Calculated properties

crystal & symmetry & case & method & ΔE$_f$ [eV] \\
\hline
orthorhombic ordered Sn$_{0.75}$Ge$_{0.25}$O$_2$ & Cmmm & neutral H in an interstitial position (H$_{i}$), 24-atom cell, from the pure elements & MACE-MPA-0 (machine-learned potential) & 0.03 \\